DFT results

With r2SCAN+rVV10, for its lowest face, we obtain for NiCu2 [P-3m1, trigonal] a surface formation energy per unit area of 1.97 J/m² and a workfunction ϕ of 5.04 eV.